First-principles data

Task: estimate the ωB97M-V/C-PCM//B3LYP-D4 result for the reaction Si(OH)3-OZr(OH)3 + H3PO4 (aqueous Si–O cleavage, Zr silicate cluster model) (with 3 extra explicit water molecules and 1 M etchant, via an associative route) (remark: this method missed its lab check; the metal has fewer neighbors than in many solids, so may react far more easily than its film; the metal may hold too few waters; forms with a further bridge, which can be much lower, were left out).
Answer: overall free-energy barrier ΔG‡ (25 °C, largest climb from the reactants or any earlier minimum) 69.3 kJ mol⁻¹ and decadic logarithm of the Eyring–Polanyi rate per bond in s⁻¹ at 25 °C with etchant at 1 mol dm⁻³ 0.7